formula	symmetry	case	method	result
ScAu2	I4/mmm	(001) surface, 17.6 Å film	WC	density of states N(E) averaged over approximately E<sub>F</sub> ± 0.2 eV 0.569 states/eV per atom
hcp Pb	P63/mmc	(0001) surface, 17.5 Å film	DFT (LDA)	density of states N(E) averaged over approximately E<sub>F</sub> ± 0.2 eV 0.494 states/eV per atom
δ-AuSn	P6<sub>3</sub>/mmc	(11-20) surface, thickness t = 6.5 Å	DFT-PBE	density of states N(E) averaged over approximately E<sub>F</sub> ± 0.2 eV 0.684 states/eV per atom
anti-CdI2-type Ta<sub>2</sub>C	-	-	DFT (r2SCAN)	density of states N(E) averaged over approximately E<sub>F</sub> ± 0.2 eV 0.225 states/eV per atom; Fermi velocity averaged over the Fermi surface 5.044 10⁵ m/s